{"formula": "Ca3O6W", "sg": "P2_1/c", "case": "compare: structure", "xc": "PBEsol against the same structure relaxed again", "E − E_ref (PBEsol, ref: lower-energy structure in the trial report) [meV/atom]": 14}